First-principles data

amorphous InGaZnO4 (cooled at 270 K/ps), Ga atom (bonded to 4 O; 3.60 Å from the defect) at interstitial H (charge +1; as a hydroxyl; nearest metals Ga at 2.3 Å, Zn at 2.5 Å, Zn at 2.7 Å, In at 2.8 Å and In at 3.5 Å) | HSE06 on r2SCAN geometries (remark: such values missed their lab check; a learned potential made the glass; includes a lasting rearrangement of the glass) | quadrupole coupling C_Q of ⁷¹Ga 8.8 MHz